First-principles data

initially bare Al(110), after adsorbing 8.9 Cl per nm², reaction HCl(g) → Cl(surface) + 1/2 H2(g), 0.90 nm² cell by rev-vdW-DF2//r2SCAN+rVV10 (remark: r2SCAN+rVV10 missed its lab check; a rebuilt layer, which a real surface needn't reach) → average ΔE of reaction over the coverage range from zero to the present coverage -1.44 eV
rearranged bare monoclinic HfO$_{2}$(001) after adsorption of 8.5 HCl/nm², reaction HCl(g) → HCl(surface, split or whole), 1.05 nm² cell by RPBE//r2SCAN+rVV10 (remark: not checked against measurements; a rebuilt layer, which a real surface needn't reach) → average ΔE of reaction over the coverage range from zero to the present coverage -0.56 eV, average ΔE of reaction over the coverage range from 5.7 per nm² to the present coverage -0.19 eV
Cu(110) + 16.7 H/nm² (adsorbed on the bare surface), reaction H(g) → H(surface), 0.72 nm² cell by rev-vdW-DF2//r2SCAN+rVV10 (remark: r2SCAN+rVV10 missed its lab check; a rebuilt layer, which a real surface needn't reach) → average ΔE of reaction over the coverage range from zero to the present coverage -2.51 eV
Si(111), with one H on each top Si atom, after replacing 0.9 H per nm² by Cl, reaction H(surface) + HCl(g) → Cl(surface) + H2(g), 1.15 nm² cell by HSE06//r2SCAN+rVV10 (remark: r2SCAN+rVV10 missed its lab check on metals) → average ΔE of reaction over the coverage range from zero to the present coverage -0.67 eV